Simulation summary

Crystal	Space group	Method	Remark	ΔEf [eV atom⁻¹]
RbZnP	P6_3/mmc, #194	r2SCAN meta-GGA	-	-0.56
Cu3Au-type CrPt3	-	RPA@PBEsol	doubtful: it includes the strain energy of another functional's geometry	-0.30